Simulation summary

free-electron attachment to vapor-phase NCl2Br releasing one bromine atom and leaving NCl2⁻ as a loosely bound adduct of its fragments was studied in B2GP-PLYP-D3(BJ)//ωB97X-D3(BJ) (remark: not checked against measurements), where its thermochemical threshold energy at 0 K equals -1.15 eV.
the Cl⁻ + ZrCl⁺ ion-pair channel of gas-phase ZrCl2 under electron impact was studied in ωB97M-V//ωB97X-D3(BJ) (remark: not checked against measurements), where its thermochemical threshold energy at 0 K equals 8.29 eV.
the gas-phase dissociative electron attachment e⁻ + PH(iPr) → P(iPr) + H⁻ was studied in CCSD(T)//ωB97X-D3(BJ) (remark: not checked against measurements), where its thermochemical threshold energy at 0 K equals 2.48 eV.
free-electron attachment to vapor-phase GeCl4(NH3) releasing one chlorine atom and leaving GeCl3(NH3)⁻ as a loosely bound adduct of its fragments was studied in PBE0-D3(BJ)//ωB97X-D3(BJ) (remark: not checked against measurements), where its thermochemical threshold energy at 0 K equals -0.15 eV.
the gas-phase ion-pair formation e⁻ + MoO2Cl(OEt) → MoO2(OEt)⁺ + Cl⁻ + e⁻ was studied in PBE0-D3(BJ)//ωB97X-D3(BJ) (remark: not checked against measurements), where its thermochemical threshold energy at 0 K equals 9.26 eV.
the gas-phase dissociative ionization e⁻ + MoMeCl → MoCl + CH3⁺ + 2 e⁻ was studied in r²SCAN-D4//ωB97X-D3(BJ) (remark: not checked against measurements), where its thermochemical threshold energy at 0 K equals 12.38 eV.
Within B2GP-PLYP-D3(BJ)//ωB97X-D3(BJ), the gas-phase dissociative electron attachment e⁻ + NHMe → NMe + H⁻ (parent molecule: methylaminyl radical) (remark: not checked against measurements) is found to have a thermochemical threshold energy at 0 K of 3.00 eV.
Within r²SCAN-D4//ωB97X-D3(BJ), dissociative electron attachment to gas-phase PCl5 yielding Cl⁻ and PCl4 (remark: not checked against measurements) is found to have a thermochemical threshold energy at 0 K of -1.36 eV.
Within r²SCAN-D4//ωB97X-D3(BJ), the gas-phase dissociative electron attachment e⁻ + GaHFCl → GaHF + Cl⁻ (remark: not checked against measurements) is found to have a thermochemical threshold energy at 0 K of 0.72 eV.
Within ωB97M-V//ωB97X-D3(BJ), the gas-phase ion-pair formation e⁻ + AlMeI2 → AlMeI⁺ + I⁻ + e⁻ (remark: not checked against measurements) is found to have a thermochemical threshold energy at 0 K of 7.21 eV.
Within CCSD(T)//ωB97X-D3(BJ), the gas-phase dissociative ionization e⁻ + SiH3(tBu) → SiH2(tBu)⁺ + H + 2 e⁻ (remark: not checked against measurements) is found to have a thermochemical threshold energy at 0 K of 10.84 eV.
the gas-phase dissociative ionization e⁻ + Nb(NEt2) → Nb⁺ + NEt2 + 2 e⁻ was studied in r²SCAN-D4//ωB97X-D3(BJ) (remark: not checked against measurements; an atom's spin-orbit lowering may be too small), where its thermochemical threshold energy at 0 K equals 10.36 eV.
Within r²SCAN-D4//ωB97X-D3(BJ), gas-phase negative ion formation via e⁻ + POCl2 → PCl2⁻ + O (remark: not checked against measurements) is found to have a thermochemical threshold energy at 0 K of 3.60 eV.
the gas-phase dissociative electron attachment e⁻ + NbEtCl4 → NbEtCl3⁻ + Cl was studied in r²SCAN-D4//ωB97X-D3(BJ) (remark: not checked against measurements), where its thermochemical threshold energy at 0 K equals 1.46 eV.
Within r²SCAN-D4//ωB97X-D3(BJ), the gas-phase dissociative electron attachment e⁻ + AlCl2(OSiMe3) → AlCl2⁻ + OSiMe3 (remark: not checked against measurements) is found to have a thermochemical threshold energy at 0 K of 3.34 eV.
Within r²SCAN-D4//ωB97X-D3(BJ), the gas-phase dissociative ionization e⁻ + Ti(MeCp)Cl3 → TiCl3 + MeCp⁺ + 2 e⁻ (remark: not checked against measurements; a ground state's spin is unsure) is found to have a thermochemical threshold energy at 0 K of 11.05 eV.